Computed values

formula, space group, case, functional, remark, result
Pb₂ZrSnO₆, "P4/mmm, tetragonal", -, B3LYP, -, computed electronic band gap 4.08 eV
ordered In₀.₅Ga₀.₅Sb, "Cm, monoclinic", "Cm configuration, 39% heteroatomic pairs", LDA, -, lattice parameter a 14.66 Å; b-axis lattice constant 4.423 Å; c-axis lattice parameter 12.55 Å; calculated density 5.794 g/cm^3; average nearest-neighbour interatomic distance 2.681 Å; interaxial angle β in the conventional cell 115.2 °
HfZr₂O₆, "Immm, orthorhombic", at 1.5 gigapascals, PBEsol, -, longest Zr–neighbour distance in the first coordination sphere 2.192 Å; relative volume variation -0.561 %
BaHgPb, "C2/m, monoclinic", -, SevenNet-0 (machine-learned potential), -, volume 34.9 Å³/atom
MnSe, "R3̄m, rhombohedral", +1% (112̄0) biaxial strain, PBEsol, -, net spin moment 0.00 μB/atom
PbHgSe₂, "P6̄m2, hexagonal", -, LDA, -, average DOS within approximately ±0.2 eV of the Fermi level 0.142 states/eV per atom
TiNbCSn, "P3m1, trigonal", at 0.5 gigapascals, optB86b-vdW, doubtful, average DOS within approximately ±0.2 eV of the Fermi level 0.718 states/eV per atom
Ag₃Ga₅, "Amm2, orthorhombic", -, PBEsol, -, calculated density 8.246 g/cm^3; average nearest-neighbour interatomic distance 2.689 Å; lattice parameter a 3.164 Å; b-axis lattice constant 7.920 Å; c-axis lattice parameter 10.80 Å; average distance from the Ga site to its 12 nearest neighbors 2.895 Å